Simulation summary

- Gd2O2Se [P-3m1, #164], (10-11) facet, 9.0 Å slab: GGA-PBEsol specific surface energy 1.49 J/m^2
- TaAlO4 [P2/c, #13], (001) facet, 4.9 Å slab: DFT-LDA (remark: doubtful: it includes the strain energy of another functional's geometry) specific surface energy 1.69 J/m^2
- NiSi [Pmmn], (100) surface, 7.4 Å film: GGA-PBE (remark: doubtful: it includes the strain energy of another functional's geometry) specific surface energy 1.50 J/m^2
- TiGeSi [C2/c, #15], (001) facet, 4.4 Å slab: SevenNet-l3i5 (machine-learned potential) specific surface energy 1.42 J/m^2
- RuMo [P-6m2, #187], (11-20) facet, 5.5 Å slab: GGA-PBE (remark: doubtful: it includes the strain energy of another functional's geometry) specific surface energy 2.68 J/m^2
- Sn8AuPt [C222, #21], (100) facet, 9.7 Å slab: GGA-PBEsol (remark: doubtful: the cells may differ in a second way, such as a distortion that only some of them made, so their differences needn't come from the stated change) specific surface energy 0.77 J/m^2
- TaWN2 [P-6m2], (11-20) surface, 5.8 Å film: PET-OMAD-S (machine-learned potential) specific surface energy 2.39 J/m^2
- TiTaSi2 [Pmc2_1, #26], (010) facet, 5.0 Å slab: r²SCAN+SOC (remark: doubtful: it includes the strain energy of another functional's geometry) specific surface energy 2.63 J/m^2
- PdPtSi2 [Pmc2_1, #26], (010) facet, 18.0 Å slab: MACE-MPA-0 (machine-learned potential) specific surface energy 1.75 J/m^2
- rocksalt ScN [Fm-3m, #225], (110) facet, 9.5 Å slab: GGA-PBEsol specific surface energy 2.89 J/m^2
- PdPtTe4 [P2_1/c, #14], (010) facet, 9.9 Å slab: GGA-PBEsol specific surface energy 0.45 J/m^2
- SrBaF2I2 [R-3m, #166], (11-20) facet, 8.5 Å slab: PET-MAD-S 1.6 (machine-learned potential) specific surface energy 0.10 J/m^2
- Sn2Sb2SeTe4 [Cm, #8], (010) facet, 6.1 Å slab: PET-MAD-S 1.6 (machine-learned potential) specific surface energy 0.10 J/m^2
- wurtzite GaAs [P6_3mc, #186], (11-20) facet, 12.0 Å slab: PBE+D4 (remark: doubtful: it includes the strain energy of another functional's geometry) specific surface energy 0.78 J/m^2; vs lab value: GaAs (zinc-blende, F-43m): surface energy = 0.86 J/m² ((110) face)
- Pt3Hg [Pm-3m], (111) surface, 4.6 Å film: WC (remark: doubtful: it includes the strain energy of another functional's geometry) specific surface energy 1.39 J/m^2
- YAP (AlYO3), (100) facet, 5.3 Å slab: revPBE (remark: doubtful: it includes the strain energy of another functional's geometry) specific surface energy 1.13 J/m^2
- SnScSe2I [I-4m2, #119], (100) facet, 9.0 Å slab: PET-OMat-S (machine-learned potential) specific surface energy 0.14 J/m^2
- CaC2-II [C2/c], (010) surface, 4.1 Å film: GGA-PBE (remark: doubtful: it includes the strain energy of another functional's geometry) specific surface energy 0.76 J/m^2
- SbGa2P2As [Imm2, #44], (100) facet, 5.9 Å slab: PET-OMAD-S (machine-learned potential) specific surface energy 0.78 J/m^2
- NaLi5P2 [P3m1], (11-20) surface, 8.6 Å film: DFT-LDA (remark: doubtful: it includes the strain energy of another functional's geometry) specific surface energy 0.71 J/m^2
- KIn4 [I4/mmm], (100) surface, 4.9 Å film: r²SCAN+D3(BJ) (remark: doubtful: it includes the strain energy of another functional's geometry) specific surface energy 0.55 J/m^2
- TiVSi2 [Immm], (100) surface, 3.4 Å film: GGA-PBE (remark: doubtful: it includes the strain energy of another functional's geometry) specific surface energy 1.80 J/m^2
- wurtzite ZnSe, (11-20) facet, 8.1 Å slab: GGA-PBE specific surface energy 0.26 J/m^2; vs lab value: ZnSe (F-43m): surface energy = 0.6 J/m² ((110) face, fracture energy, fracture experiments)
- Al2RhLi [Fm-3m, #225], (110) facet, 10.6 Å slab: PET-MAD-S 1.6 (machine-learned potential) specific surface energy 1.39 J/m^2
- AlGaN2 [R-3m, #166], (11-20) facet, 5.8 Å slab: GGA-PBE (remark: doubtful: it includes the strain energy of another functional's geometry) specific surface energy 2.14 J/m^2
- AlGaBiInSb4 [I-4, #82], (100) facet, 15.9 Å slab: MACE-MPA-0 (machine-learned potential) (remark: doubtful: the cell's symmetry or starting geometry may have kept it from a lower structure) specific surface energy 0.35 J/m^2
- WP [I4_1md, #109], (100) facet, 8.0 Å slab: GGA-PBEsol specific surface energy 2.58 J/m^2
- NiNbO4 [P2/c], (001) surface, 9.9 Å film: r²SCAN+rVV10 (remark: doubtful: it includes the strain energy of another functional's geometry) specific surface energy 1.44 J/m^2
- CaI2 [Pnnm, #58], (001) facet, 4.5 Å slab: DFT-LDA specific surface energy 0.28 J/m^2
- InBP2 [R3m, #160], (11-20) facet, 5.4 Å slab: GGA-PBEsol (remark: doubtful: it includes the strain energy of another functional's geometry) specific surface energy 0.23 J/m^2
- NiAg3 [P4/mmm], (110) surface, 6.0 Å film: GGA-PBEsol specific surface energy 1.32 J/m^2
- GdKOSe [R3m, #160], (11-20) facet, 5.8 Å slab: GGA-PBE specific surface energy 0.36 J/m^2